SiO2(101) (α-cristobalite, 4.9 single silanols/nm²), band of the Si-O stretch of O bonded to Hf and Si (mixed with the Hf-O stretch of O bonded to Hf and Si; motion of the slab's own bonds; one mode per cell) at the reacting site after the step O-Hf(C5H5)(OH)2* + H2O → O-Hf(OH)3* + CpH (earlier: HfCp(NMe2)3 binds at O-H and loses NMe2 as HNMe2, then H2O replaces the grafted group's NMe2 with OH, releasing HNMe2 (twice)), 1.6 nm² surface cell
functional: r2SCAN+rVV10
remark: the product may have lower forms
mean bond length ⟨r⟩ of the stretching bonds: 1.604 angstrom
k∥ (Cartesian, interatomic, along the bond): 26.6 eV/Å²
portion of the band attributable to the stated motion: 52 %